Q: What does PBE give for rock-salt CHf?
A: The density of states within about 0.4 eV of the Fermi level is 0.148 states/eV per atom.

Task: estimate the rev-vdW-DF2 result for rhombohedral BiGe2SbTe5 in R3m.
Answer: energy of formation -0.1 eV/atom

Task: estimate the PBEsol result for Sb substituting for Se in Cd2SSe in R3m (1 in 7) (remark: doubtful: it includes the strain energy of another functional's geometry).
Answer: substitution energy 2.4 eV

Q: What does WC give for orthorhombic GaNb2Rh(110) in Pmmm (4.6 Å film)?
A: The density of states within about 0.2 eV of the Fermi level is 1.141 states/eV per atom.

Task: estimate the PBE result for monoclinic FeS4Ti2(001) in C2/m (15.0 Å film) (remark: doubtful).
Answer: density of states within about 0.2 eV of the Fermi level 0.576 states/eV per atom

Task: estimate the rSCAN result for monoclinic Cu4GeMn2S8Si in Pm (remark: doubtful: it includes the strain energy of another functional's geometry).
Answer: energy of mixing from Cu2MnGeS4 and Cu2MnSiS4 in the Pmn21 structure 0.692 meV/atom

Q: What does SevenNet-l3i5+D3(BJ) (machine-learned potential) give for Ga4AlSb5 in R3m?
A: The energy of formation is -0.1 eV/atom.

Task: estimate the HSE06@PBE result for CdZnS2 in P3m1.
Answer: theoretical smallest direct gap 2.352 eV

Task: estimate the BLYP result for a sheet of ZrVS4.
Answer: density of states within about 0.4 eV of the Fermi level 0.474 states/eV per atom, spin polarisation near the Fermi level 81.26 % and largest spin moment on one atom 1.014 μB

Task: estimate the PBEsol result for trigonal GeSiSn in P3m1.
Answer: density of states within about 0.4 eV of the Fermi level 0.088 states/eV per atom

Q: What does PET-MAD-S 1.6 (machine-learned potential) give for rhombohedral Hg2STe in R3m?
A: The energy of formation is -0.2 eV/atom.

Q: What does SevenNet-0 (machine-learned potential) give for Nb2CN in Imm2?
A: The volume is 12 Å³/atom.